Calculated properties

SCAN predicts that ScY₄LaO₉ (Cm) (remark: doubtful) has a direction-averaged hole mass mh (harmonic mean) of 3.990 m0.
BEEF-vdW predicts that Au₂ZnRh₂Y₃ (Ama2) ([100]–[001] shear strain: +4.5%) has a calculated Eg of 0.00 eV.
HSE12s gives AgPdNiGa (Pmmm) a near-Fermi-level density of states (DOS, window half-width ≈ 0.2 eV) of 0.163 states/eV per atom.
PET-OMat-S (machine-learned potential) predicts that HgSn₂ZnSe₄ (P2/m) has a bulk modulus B of 53 GPa.
DD-RSH-CAM gives C₆H₁₄N₄O₄Te₂ (P1̄) (under 1 GPa pressure) a calculated Eg of 3.79 eV.
PET-OMat-S (machine-learned potential) gives Al₃Co₄W (I4/mmm) (remark: without LO-TO splitting) a highest phonon wavenumber at q = 0 (without LO–TO splitting) of 378 cm^-1.
HSE06 hybrid DFT gives PbCs₂Br₄ (C2/m) an average volume per atom of 41.5 Å³/atom.
r2SCAN meta-GGA predicts that Pt5Sn2 (P4/mmm) (-1% uniaxial strain along [110]) has a near-Fermi-level density of states (DOS, window half-width ≈ 0.2 eV) of 0.196 states/eV per atom, a strain-induced change in total energy of 1.166 meV per atom and a stress along the uniaxial loading direction (positive for tension) of -2.193 GPa.
GGA-PBEsol predicts that Sn₄AgCo₁₅ (P4/mmm) has a bulk modulus B of 197 GPa.
HSE06 hybrid DFT gives Hg₃BeS₂Se₂ (R3m) a calculated direct band gap of 0.488 eV.
r2SCAN meta-GGA gives Pd2Cu2Ag3 (Cm) (+1% biaxial strain in the (010) plane) a distance from Cu to its farthest first-shell neighbor of 2.979 Å and a strain component in the direction normal to (010) of -1.759 %.
LAK gives Nb₃B₄ (Immm) ([010]–[100] shear strain: +4.5%) a calculated Eg of 0.00 eV. In experiments on unstrained Nb3B4 (Immm), the band gap is 0 eV (metallic, no gap).
HSE06 hybrid DFT gives GdKSSe (R3m) (lattice parameters set to KLaSSe values) a calculated Eg of 2.97 eV.
HSE06 hybrid DFT gives Zn₃Be₂S₅ (R3m) (under 2.5 GPa pressure) a calculated Eg of 3.78 eV.
SOGGA predicts that Ni7Sn (Fm-3m) (at 4.5 GPa) has a near-Fermi-level density of states (DOS, window half-width ≈ 0.2 eV) of 1.390 states/eV per atom, a spin polarization ratio near the Fermi energy of -59.54 % and a largest local magnetic moment (spin contribution) of 0.552 μB.
MACE-MPA-0 (machine-learned potential) predicts that Au₅HfY₄ (P4/mmm) has an average volume per atom of 22.8 Å³/atom.
GGA-PBEsol gives Zn3Si2GeP6 (C2) an enthalpy of formation of -0.25 eV/atom.
HSE06 hybrid DFT gives Al₂PtRh (Fm3̄m) an enthalpy of formation of -1.19 eV/atom.
r2SCAN meta-GGA gives PbCsGeO₃F (P6̄m2) an enthalpy of formation of -1.70 eV/atom.
DFT-LDA predicts that Pb₂BiNaO₆ (C2/m) has a direction-averaged hole mass mh (harmonic mean) of 2.116 m0.
WC gives MoPt4 (I4/m) (+2.4% biaxial strain in the (001) plane) a near-Fermi-level density of states (DOS, window half-width ≈ 0.2 eV) of 0.931 states/eV per atom.
SevenNet-l3i5 (machine-learned potential) predicts that Ni₃CoBa₂P₈ (P4̄m2) has an enthalpy of formation of -0.69 eV/atom.
GGA-PBEsol predicts that Hg₃RhHf₂ (P4mm) (remark: doubtful: two programs disagree under PBEsol) has a n(589 nm) of 3.315 and a k (193 nm) of 1.964.
HSE06 hybrid DFT predicts that FeB-type zirconium monogermanide has a near-Fermi-level density of states (DOS, window half-width ≈ 0.2 eV) of 0.171 states/eV per atom.